* Rb₂SnF₆(10-10) surface [P-3m1], t_film = 21.4 Å: LDA CBM depth below vacuum 2.67 eV
* Co₃ZnSi₅ [P3m1], neutral cobalt-on-zinc antisite, periodic cell with 36 atoms: PBE N(E) within ~0.4 eV of E_F 0.509 states/eV per atom, near-E_F spin polarization -3.69 %, maximum atom-resolved spin moment 0.782 μB
* ordered In₀.₂Ga₀.₈Sb [Cm]: MACE-MPA-0 (machine-learned potential) shear modulus (VRH average) 23.73 GPa, polycrystalline Young's modulus (Hill) 60.97 GPa
* GeBiSbTe₄ [R3m], ultrathin sheet, 2-layer slab: HSEsol (remark: doubtful) CBM depth below vacuum 4.35 eV
* Pd₃Zn(0001) surface [P6₃/mmc], t_film = 4.5 Å: PBE N(E) within ~0.2 eV of E_F 1.013 states/eV per atom
* HfTaSe₂Te₂ [Pm]: PBE+D3(BJ) a-axis length 6.336 Å, cell length b 3.650 Å, unit-cell edge length c 6.374 Å, volumetric mass density 8.702 g/cc, average distance from each atom to its closest neighbor 2.681 Å, angle between the a and c axes of the conventional cell 90.02 °
* Ce₂RuFeSi₂ [P-4m2]: PBEsol maximum atom-resolved spin moment 0.295 μB
* rock-salt HfN [Fm-3m]: WC N(E) within ~0.4 eV of E_F 0.282 states/eV per atom
* Cd4Mg3ZnTe8 [I-4m2]: PET-OMAD-S+D3(BJ) (machine-learned potential) atomic volume 31.8 Å³ per atom
* rutile-type SiO₂(001) surface, t_film = 6.7 Å: r2SCAN specific surface energy 3.05 J/m²; vs experiment: SiO2 (amorphous): mean surface energy = 0.26 J/m² (296 K, total surface energy (enthalpy), heat of solution)
* In₃Se₂S [Cm], ultrathin sheet, 1L nanosheet: PBEsol+D3 m_e* 0.20 m0
* Ag₂CuSn [Pmm2], gold replacing silver (site 1 of 3), 12.5% Au substitution: PBE a-axis length 4.693 Å, cell length b 5.979 Å, unit-cell edge length c 5.113 Å, average bond length at the dopant site (12 nearest neighbors) 2.955 Å, relative change in volume per atom 0.086 %
* CsLaS₂ [R-3m], neutral cesium vacancy defect, (0001) biaxial strain ε = +2% (indexed on the ordered crystal's axes), 28 atoms per cell: r2SCAN total spin magnetic moment of the cell 1 μB, maximum atom-resolved spin moment 0.086 μB
* PbSn [R-3m], indium replacing lead, 1/16 substitution: PET-OMat-S (machine-learned potential) substitution energy -0.09 eV
* ordered SrHf₀.₅Zr₀.₅S₃ [I4/m]: LDA atomic volume 22.3 Å³ per atom
* CdAl2Te4 [I41/amd], Ga substituting for Cd, 1 in 4: r2SCAN a-axis length 8.358 Å, unit-cell edge length c 11.71 Å, average bond length at the dopant site (4 nearest neighbors) 2.724 Å, relative change in volume per atom -0.836 %
* YSc₂N₃ [Cmcm], oxygen replacing nitrogen (next to 5 Sc and 1 Y), 1/12 substitution: PBEsol (remark: doubtful: it includes the strain energy of another functional's geometry) substitution energy -3.17 eV
* RuPtAuCu(110) surface [Pmm2], t_film = 6.7 Å: PBE average distance from each atom to its closest neighbor 2.639 Å, vertical distance between the film's topmost and bottommost nuclei 4.777 Å, minimum interatomic distance 2.583 Å
* Cd₂Ag₂AsPO₈ [Amm2]: RPBE (remark: doubtful: it includes the strain energy of another functional's geometry) CdAgPO₄–CdAgAsO₄ mixing energy (Cmcm endmembers as reference) 4.425 meV atom⁻¹
* Nb₃CN₂ [P-6m2], tantalum replacing niobium (next to 6 N), 1/12 substitution: PBEsol a-axis length 2.964 Å, unit-cell edge length c 8.546 Å, average bond length at the dopant site (6 nearest neighbors) 2.197 Å, relative change in volume per atom 0.022 %
* ordered WS₁.₇₅Te₀.₂₅ [P3m1]: HSE06 theoretical largest energy gap near the Fermi level 0.875 eV, theoretical highest occupied to lowest unoccupied eigenvalue gap 0.875 eV
* ordered SnS₁.₅Se₀.₅ [Cm], ultrathin sheet, 1L nanosheet: r²SCAN+D3(BJ) cleavage energy 0.28 J/m²
* ScCdInC₂ [P-4m2]: PBE a-axis length 3.922 Å, unit-cell edge length c 5.638 Å, volumetric mass density 5.671 g/cc, average distance from each atom to its closest neighbor 2.407 Å, average bond length from In to its 8 closest atoms 2.617 Å
* ordered Sn₀.₅Ge₀.₅Te(110) surface [P4/mmm], t_film = 15.3 Å: WC WF 4.05 eV
* ordered Sn₀.₅Ge₀.₂₅Si₀.₂₅O₂ [P2], neutral tin-on-germanium antisite, periodic cell with 48 atoms: r2SCAN average nearest-neighbor outward relaxation at the defect site 0.117 Å, greatest distance moved by any host atom 0.154 Å
* Ni4AgCuSn2 [P4/mmm]: BLYP N(E) within ~0.4 eV of E_F 0.527 states/eV per atom
* Tl₃AsSeS₂ [Cm]: PBEsol volumetric mass density 7.507 g/cc, average distance from each atom to its closest neighbor 2.596 Å, a-axis length 6.986 Å, cell length b 10.11 Å, unit-cell edge length c 5.884 Å, angle between the a and c axes of the conventional cell 117.8 °
* B20 PtAl(001) surface, t_film = 9.8 Å: r2SCAN (remark: doubtful: it includes the strain energy of another functional's geometry) specific surface energy 1.56 J/m²
* CdZn3O4 [R3m], N substituting for O (site 4 of 4), 25% N: PBE a-axis length 3.300 Å, unit-cell edge length c 33.59 Å, average bond length at the dopant site (4 nearest neighbors) 2.051 Å, relative change in volume per atom -1.324 %
* Sr2HfZrO6 [P21/c], (001) surface, 5.9 Å film: r²SCAN+rVV10 (remark: doubtful: it includes the strain energy of another functional's geometry) specific surface energy 1.42 J/m²
* Nb₃S₃Te₂Se, ultrathin sheet: LDA (remark: doubtful: the average over energy may be far from the value at the Fermi level itself, and can even change the other way) N(E) within ~0.4 eV of E_F 0.743 states/eV per atom
* chalcopyrite CuGaS₂(110) surface [I-42d], t_film = 7.6 Å: PBE specific surface energy 0.41 J/m²